Calculated properties

When conduction-band electrons in kesterite Cu<sub>2</sub>BeSnSe<sub>4</sub> is calculated with r²SCAN with spin–orbit coupling (remark: The undoped crystal's own electrons and holes change the coefficient by 10 μV/K or more up to 10¹⁸ per cm³ at 600 K and up to 10¹⁹ at 900 K, and the second set's often at heavier doping and lower temperature too. Those values hang on the gap, and on giving electrons and holes the same relaxation time. r2SCAN usually makes a gap too narrow. HSE06 gives these bands a gap of 1.12 eV), the highest power factor normalised by the relaxation time at 300 K with a Seebeck coefficient of magnitude no less than 100 microvolts per K is 4.9 ×10¹⁰ W/(m K² s).
We ran r²SCAN with spin–orbit coupling on electrons in CaGe2 (P63mc) (remark: The undoped crystal's own electrons and holes change the coefficient by 10 μV/K or more up to 10²¹ per cm³ at 300 K, up to 10²¹ at 600 K and up to 10²¹ at 900 K, and the second set's often at heavier doping and lower temperature too. Those values hang on the overlap, and on giving electrons and holes the same relaxation time. r2SCAN can close a real gap. HSE06 gives these bands no gap) and found that its maximum power factor divided by relaxation time at 300 K is 15 ×10¹⁰ W/(m K² s), its maximum power factor divided by relaxation time at 600 K is 51 ×10¹⁰ W/(m K² s) and its maximum power factor divided by relaxation time at 900 K is 88 ×10¹⁰ W/(m K² s).
We ran HSE06 with spin–orbit coupling on electrons in Ca5Ta4O15 (P-3m1) and found that its highest power factor normalised by the relaxation time at 300 K with a Seebeck coefficient of magnitude no less than 100 microvolts per K is 8.2 ×10¹⁰ W/(m K² s).
When conduction-band electrons in SrMg<sub>2</sub>WN<sub>4</sub> (Pmn2<sub>1</sub>, orthorhombic) is calculated with HSE06 with spin–orbit coupling, the maximum power factor divided by relaxation time at 300 K is 4.2 ×10¹⁰ W/(m K² s), the maximum power factor divided by relaxation time at 600 K is 11 ×10¹⁰ W/(m K² s) and the maximum power factor divided by relaxation time at 900 K is 19 ×10¹⁰ W/(m K² s).